Calculated properties

GFN1-xTB (tight binding) run on SnSiGe2 (space group P-4m2) finished: excess enthalpy over a mechanical mixture of F-43m SiGe and F-43m SnGe = -32.04 meV/atom